Computed values

Formula & Symmetry & Method & Formation energy [eV per atom] \\
\hline
Ge$_3$Si & No. 156 & PET-OMAD-S (machine-learned potential) & 0.01 \\